Sm₃BiO₃ (space group C2/m) / r2SCAN / electron density of states mass: 3.0 m_e / effective density of conduction states at 300 K: 1.3e+20 per cm³ / distance to the next conduction band: 0.21 eV / hole mass: 0.29 m_e / hole density of states mass: 1.3 m_e / effective density of valence states at 300 K: 3.9e+19 per cm³
P-AuBr / HSE06 / computed band gap: 2.53 eV
K₄NpTa₃O₁₂ (space group Im-3m) / r2SCAN / energy above hull: 36 meV/atom / cohesive energy: 6.20 eV/atom / density: 6.98 g/cm³ / formation energy with spin-orbit coupling: -2.920 eV/atom
TaCo₂Rh (space group P4/mmm) / r2SCAN / mean interband ε2 from 800 to 2500 nm: 20